PBEsol predicts that a neutral tungsten-on-tantalum antisite (W_Ta) in TaW2Mo3 (P4/mmm, No. 123) (calculated in a cell of 24 atoms) has a density of states within about 0.4 eV of the Fermi level of 0.505 states/eV per atom. r2SCAN gives vanadium substituting for tantalum (site 2 of 2) in Ta4GaGeC2 (P-6m2, No. 187) (on 1 of 16 sublattice sites) a density of states within about 0.4 eV of the Fermi level of 0.394 states/eV per atom. vdW-DF-cx gives BaY2S3 (P-3m1, No. 164) a density of states within about 0.4 eV of the Fermi level of 0.376 states/eV per atom. PBEsol predicts that silver substituting for zinc (Ag_Zn) in Mg5Zn (Pmmm, No. 47) (on 1 of 12 sublattice sites) has a density of states within about 0.4 eV of the Fermi level of 0.395 states/eV per atom. AM05 predicts that Ca5Ag2Al (Fmmm, No. 69) has a density of states within about 0.4 eV of the Fermi level of 0.699 states/eV per atom. HSE06 gives manganese substituting for iron (Mn_Fe) in Ru4FeAl3 (P4/mmm, No. 123) (on 1 of 4 sublattice sites) a density of states within about 0.4 eV of the Fermi level of 0.462 states/eV per atom, a spin polarisation near the Fermi level of 2.88 %, a net spin moment of the cell of 0.447 μB and a largest spin moment on one atom of 3.543 μB. PBEsol gives Mn4SnSb3 (P-6m2, No. 187) a density of states within about 0.4 eV of the Fermi level of 0.774 states/eV per atom, a spin polarisation near the Fermi level of -30.93 % and a largest spin moment on one atom of 2.947 μB. r2SCAN gives cobalt substituting for manganese (Co_Mn) in L12 MnPt3 (dopant: Co, 11.1%) a density of states within about 0.4 eV of the Fermi level of 0.682 states/eV per atom, a spin polarisation near the Fermi level of 7.06 %, a net spin moment of the cell of 40.48 μB and a largest spin moment on one atom of 4.060 μB. optB88-vdW gives Mg5IrPt4 (P4/mmm, No. 123) (remark: doubtful) a density of states within about 0.4 eV of the Fermi level of 0.350 states/eV per atom. PBEsol gives indium substituting for silicon (In_Si) (4-fold site) in Ca2Rh4AlSi3 (C222, No. 21) (on 1 of 9 sublattice sites) (remark: doubtful: it relaxed to a cell whose proportions differ from the given one's by over 8%) a density of states within about 0.4 eV of the Fermi level of 0.431 states/eV per atom. r2SCAN gives nitrogen substituting for carbon (N_C) (next to 6 Ti) in Ti3TaGa2C2 (P3m1, No. 156) (on 1 of 8 sublattice sites) a density of states within about 0.4 eV of the Fermi level of 0.315 states/eV per atom. r2SCAN predicts that a neutral cobalt-on-gallium antisite (Co_Ga) in TaRuCoGa (F-43m, No. 216) (calculated in a cell of 32 atoms) has a density of states within about 0.4 eV of the Fermi level of 0.358 states/eV per atom, a spin polarisation near the Fermi level of 83.07 %, a net spin moment of the cell of 10 μB and a largest spin moment on one atom of 2.070 μB.